At the r2SCAN level, Be35MoO36 (space group P3m1, trigonal) shows a mass density of 3.23 g/cc, an energy relative to competing phases of 101 meV/atom and a cohesive energy (E_coh) of 6.18 eV/atom.
According to PBEsol, the (20-25) surface of Ta2V3Mn (space group R-3m) (no spin) has a specific surface energy of 3.53 J/m2.
At the r2SCAN+rVV10 level, the (101) face of realgar (arsenic(II) sulfide) (space group P21/c, monoclinic) shows a specific surface energy of 0.21 J/m2.
At the HSE06 level, CdSe2O5 (space group C2/c) shows a computed minimum direct band gap of 4.71 eV and a computed E_g^SOC of 4.59 eV.
According to r2SCAN, PdSnSe (space group P213, cubic) has a magnetic moment of 0.00 μB per atom.
At the r2SCAN+rVV10 level, ZnAl2GeN4 (space group I-42m, tetragonal) shows a formation enthalpy of -1.03 eV/atom.
At the HSE06 level, BaAgTeF (space group P4/nmm, tetragonal) shows a computed band gap of 2.51 eV.
At the r2SCAN level, KPtSn3 (space group I4mm, tetragonal) shows a formation enthalpy of -0.40 eV/atom.
At the r2SCAN level, ReIr (space group P-6m2, hexagonal) (face: (0 0 1), rich: Ir) shows a minimum surface energy among (001) terminations at the Ir-rich end of the chemical potential range of 2.05 J/m2 and a (001) work function (most stable termination, Ir-rich limit) of 5.04 eV.
At the PBEsol level, the (001) face of Y8As4S3 (space group C2/m, monoclinic) shows a specific surface energy of 0.75 J/m2.
At the r2SCAN level, the (211) face of Y4As3 (space group I-43d, cubic) (remark: on the second side of (211), next to Y) shows a CH4 dissociation barrier starting from the gas-phase molecule at the r2SCAN level of 0.386 eV, an energy barrier for CH4 dissociation from the molecularly adsorbed state (r²SCAN) of 0.61 eV, a transition-state energy E_TS for dissociative adsorption of CH4 (r²SCAN) of 0.39 eV and a r2SCAN dissociative adsorption energy of CH4 (adjacent fragments) of -1.39 eV.
At the r2SCAN level, Be15SnTe8S8 (space group C2, monoclinic) shows an ε_elec from r2SCAN of 6.97.
According to HSE06, 9R-barium manganite has a magnetic moment of 0.00 μB per atom.
According to G0W0 with spin-orbit coupling, matlockite-type SrClF (space group P4/nmm) has a computed band gap of 9.20 eV.
According to r2SCAN, HfZr3O8 (space group P1, triclinic) has an ε_elec from r2SCAN of 4.78.
At the r2SCAN+rVV10 level, NaAlPo2 (space group I4/mcm, tetragonal) shows a mass density of 6.28 g/cc, an energy relative to competing phases of -32 meV/atom and a cohesive energy (E_coh) of 3.02 eV/atom.